compound, case, functional, Bader charge of Ta [e], site-projected moment of Ta (Hirshfeld scheme) [μB], total spin magnetic moment [μB], shortest tantalum–molybdenum distance [Å], shortest tantalum–sulfur distance [Å]
"Ta adatom on free-standing single-layer 1H-MoS2 under 2% biaxial tensile strain, with one S vacancy in the top face and one in the bottom face as close as possible", as adsorbed, r2SCAN+rVV10, 0.86, 0.01, 1, 2.50, 2.69